DFT results

## intermetallic TaMo, (001) thin film, roughly 11 Å in thickness, a {110} face of the cubic parent, outermost tantalum substituted with titanium
DFT-r2SCAN results
electronic density of states near the Fermi level (within about 0.2 eV): 1.062 states/eV per atom

## rhombohedral BaNiSe$_2$O$_8$ [R$\bar{3}$], neutral native O interstitial, calculated in a cell of 36 atoms
DFT-r2SCAN results
net magnetic moment of the simulation cell (spin only): 6 Bohr magnetons
largest atomic spin magnetic moment: 1.710 Bohr magnetons

## tetragonal lanthanum palladium gallium germanide LaPd$_2$GaGe [P4/nmm], (1 0 0) face, film thickness 8.6 Å
rev-vdW-DF2 results
remark: doubtful: it includes the strain energy of another functional's geometry
surface formation energy: 1.30 J/m^2

## monoclinic intermetallic Pt$_5$Ag$_6$ [C2/m], (1 0 0) face, film thickness 9.1 Å
EAM (force field) results
surface formation energy: 1.99 J/m^2

## Zr4Mo4CN7 [Pm], neutral Mo vacancy (site 3 of 4), 32-atom cell
DFT-PBEsol results
electronic density of states near the Fermi level (within about 0.4 eV): 0.399 states/eV per atom

## triclinic intermetallic W$_4$Ni$_3$ [P1], Mo at the W position (site 2 of 4), site fraction 1/16
HISS results
electronic density of states near the Fermi level (within about 0.4 eV): 0.557 states/eV per atom

## tetragonal potassium calcium cadmium antimonide K$_2$CaCdSb$_2$ [P$\bar{4}$m2], In at the Cd position, site fraction 1/4
DFT-r2SCAN results
substitutional energy: 0.59 eV

## monoclinic aluminum sulfide Al$_2$S$_3$ [C2/m], (1 0 0) face, film thickness 22.3 Å
GW (G₀W₀@r2SCAN) results
computed minimum direct band gap: 3.327 eV
observed: bulk Al2S3 (P61): band gap = 4.1 eV

## YWN3 [Ama2], (100) surface, 5.6 Å film
DFT-HSE06 results
ionisation energy: 4.85 eV

## orthorhombic TiNiPdSiGe [Imm2]
DFT-PBEsol results
electronic density of states near the Fermi level (within about 0.4 eV): 0.649 states/eV per atom
mixing energy relative to TiNi$_2$SiGe and TiPd$_2$SiGe in the I4mm structure: 22.22 meV per atom

## orthorhombic intermetallic LaYNiCu [Amm2]
MACE-MPA-0 (machine-learned potential) results
atomic volume: 22.5 Å3/atom

## tetragonal magnesium cadmium sulfide Mg$_5$Cd$_3$S$_8$ [P$\bar{4}$], neutral Mg-on-Cd antisite (site 2 of 2), calculated in a cell of 32 atoms
WC results
computed widest band gap in the vicinity of the Fermi level: 2.504 eV
computed occupied-unoccupied gap: 2.504 eV

## tetragonal intermetallic CsKCa$_2$Bi$_2$ [P4mm]
TASK results
computed band gap E$_g$: 2.77 eV

## monoclinic Ga$_3$SeS$_2$ [Cm]
HISS results
computed minimum direct band gap: 2.691 eV
directionally averaged hole effective mass (harmonic mean): 0.430 m_e

## orthorhombic yttrium scandium oxide YSc$_2$O$_4$ [Cmcm]
DFT-r2SCAN results
lattice parameter a: 3.120 Å
unit-cell edge length b: 10.33 Å
unit cell dimension c: 10.29 Å

## monoclinic AgAlSiTe$_2$Se$_2$ [C2]
MACE-MPA-0 (machine-learned potential) results
B$_0$: 32 GPa